Calculated properties

amorphous SiO2 with 4.1 OH per nm², reaction O-H* + MoCl5 → O-MoCl4* + HCl at a full inhibitor layer of (tert-butyl)(dimethylamino)dimethylsilane (bound by SiMe2(tBu)(NMe2) + H* → SiC6H15* + C2H7N; 2.1 per nm²), less one molecule per cell,, 1.45 nm² cell by r²SCAN+rVV10 (remark: one patch of a glass that a learned potential made; the slab has a lower form) => partial charge of the reacting O atom at the transition state from Bader analysis -1.39 e, partial charge of the reacting H atom at the transition state from Bader analysis 0.54 e, partial charge of the reacting Mo atom at the transition state from Bader analysis 2.20 e, partial charge of the reacting Cl atom at the transition state from Bader analysis -0.49 e